Simulation summary

InGaZnO4 in P2/m, monoclinic, W_In-H_i associate, ordered cation arrangement, at the In site with 6 O nearest neighbours, mean distance 2.19 Å, net magnetization 1 μB in charge state +3 and 2 μB in charge state +2 by r2SCAN + one-dimensional multiphonon theory with HSE06 coupling (remark: the pair isn't bound at some charges; from an extrapolated curve; other routes probably dominate; such values missed their lab check badly, and real capture can be far faster) -> electron trapping cross-section at room temperature, direct multiphonon mechanism, trap charge +3 before capture 3.4e-17 cm²
GaN, point defect Vac_Ga, total magnetic moment 2 μB for q = -1 and 1 μB for q = -2 by DD-r2SCAN + one-dimensional multiphonon theory with HSE06 coupling (remark: from an extrapolated curve; other routes probably dominate; such values missed their lab check badly, and real capture can be far faster) -> direct MPE hole capture cross section at room temperature (initial charge -2) 1.7e-22 cm²
Si, point defect Ge_i, total magnetic moment 0 μB for q = +2 and 1 μB for q = +1 by HISS + one-dimensional multiphonon theory with HSE06 coupling (remark: one charge is never the lowest (negative U); from an extrapolated curve; near or past the s-wave limit, so it only shows fast capture; such values missed their lab check badly, and real capture can be far faster) -> electron trapping cross-section at room temperature, direct multiphonon mechanism, trap charge +2 before capture 6e-14 cm²
monoclinic HfO2, Sn_Hf-Vac_O associate, on O bonded to 3 Hf at 2.08 Å on average, magnetization 0 μB per cell at charge 0 and 1 μB per cell at charge -1 by DD-r2SCAN + one-dimensional multiphonon theory with HSE06 coupling (remark: from an extrapolated curve; near or past the s-wave limit, so it only shows fast capture; such values missed their lab check badly, and real capture can be far faster) -> electron trapping cross-section at room temperature, direct multiphonon mechanism, trap charge 0 before capture 2.4e-14 cm²
4H-SiC in P63mc, hexagonal, point defect B_i, total magnetic moment 0 μB for q = +3 and 1 μB for q = +2, metastable configuration at q = +2 by DD-r2SCAN + one-dimensional multiphonon theory with HSE06 coupling (remark: one vibration describes it poorly; the repulsion is overstated; such values missed their lab check badly, and real capture can be far faster) -> direct MPE hole capture cross section at room temperature (initial charge +2) 1.7e-21 cm²
β-Si3N4 in P63/m, hexagonal, point defect Ta_Si, total magnetic moment 0 μB for q = -1 and 1 μB for q = -2 by DD-r2SCAN + one-dimensional multiphonon theory with HSE06 coupling (remark: the spin is unsure; other routes probably dominate; such values missed their lab check badly, and real capture can be far faster) -> electron trapping cross-section at room temperature, direct multiphonon mechanism, trap charge -1 before capture 6.8e-21 cm²